DFT results

## Ba2SrWO6 (space group C2/m)
r²SCAN results
density: 6.73 g/cm^3
decomposition energy (negative if stable): -37 meV atom⁻¹
atomization energy per atom: 6.07 eV/atom

## SrPd4Bi12 (space group Im-3)
r²SCAN+rVV10 results
K_0: 70 GPa

## Nb3Ga2 (space group P4/mbm), (211) surface
r²SCAN results
WF: 4.3 eV

## Heusler Ni2NbGa (space group Fm-3m), (110) surface, no spin
r²SCAN+rVV10 results
surface energy: 2.3 J/m2

## D019 Ti3Ga (space group P63/mmc), (0001) surface
r²SCAN results
WF: 4.2 eV

## Zr2TiO6 (space group P42/mnm), In on Ti's site
the study of a defect (r²SCAN, against HSE06's band edges, with one trapped carrier's self-interaction removed) results
defect formation enthalpy at mid-gap E_F under the growth conditions most favourable to the defect: 0.34 eV

## hexagonal Ca₂Mg₂NiAs₃ (space group #194)
r²SCAN results
density: 3.97 g/cm^3
decomposition energy (negative if stable): 45 meV atom⁻¹
atomization energy per atom: 3.61 eV/atom
N(E_F): 0.31 per eV per atom

## Li5FePd6 (space group Immm)
r²SCAN results
enthalpy of formation: -0.4 eV/atom

## tetragonal AgCd₂InS₄ (space group #121)
HSE results
calculated smallest direct band-gap energy E_g,dir: 1.76 eV
calculated band gap with SOC: 1.75 eV

## stannite-type Cu₂FeSnSe₄
r²SCAN results
magnetization M: 0.0 μB/atom

## tetragonal NaAu₂Al₂ (space group #129), (201)-oriented surface
r²SCAN results
WF: 3.8 eV

## hexagonal Mg₂IrGe (space group #194)
r²SCAN results
density: 7.54 g/cm^3
decomposition energy (negative if stable): -76 meV atom⁻¹
atomization energy per atom: 4.13 eV/atom
N(E_F): 0.26 per eV per atom

## tetragonal MgIn₂SnAs₄ (space group #121), interstitial hydrogen
the study of a defect (r²SCAN+rVV10, against HSE06's band edges) results
defect formation enthalpy at mid-gap E_F under the growth conditions most favourable to the defect: 1.38 eV

## cubic W₃Re (space group #223)
r²SCAN results
magnetization M: 0.0 μB/atom

## Mg2ZnTe3 (space group Cc), (010) surface
r²SCAN+rVV10 results
surface energy: 0.4 J/m2

## Ag8Hg3Sn4ReSe16 (space group P1)
r²SCAN+rVV10 results
remark: the magnetic order is undecided
largest atom-resolved magnetic moment: 0.46 Bohr magnetons
net magnetization: 0.01 T
energy of the lowest non-ferromagnetic order relative to the ferromagnetic state: -1 meV per magnetic atom

## ferroelectric LiTaO₃, neutral oxygen vacancy, in the oxygen-rich limit
r²SCAN results
defect formation enthalpy ΔH_f: 6.9 eV

## orthorhombic Nd₂PdO₄ (space group #64)
HSE results
remark: 4f levels left out
calculated E_g: 1.5 eV

## monoclinic Cs₃CdTe₃ (space group #12)
r²SCAN+rVV10 results
enthalpy of formation: -1.0 eV/atom

## tetragonal ordered MgSe₀.₂S₀.₈ (space group #139)
r²SCAN+rVV10 results
density: 3.02 g/cm^3
decomposition energy (negative if stable): 11 meV atom⁻¹
atomization energy per atom: 4.05 eV/atom

## rhombohedral YCl (space group #166)
r²SCAN+D4 results
remark: the magnetic order is undecided
magnetization M: 0.4 μB/atom

## triclinic Ca₃V₁₀O₂₅ (space group #1)
r²SCAN+U results
remark: the magnetic order is undecided
magnetization M: 0.2 μB/atom

## orthorhombic Cs₂AgNbS₄ (space group #70), (001)-oriented surface
r²SCAN+rVV10 results
surface energy: 0.2 J/m2

## Y2CoC (space group Immm)
r²SCAN results
atomic volume: 20 Å³/atom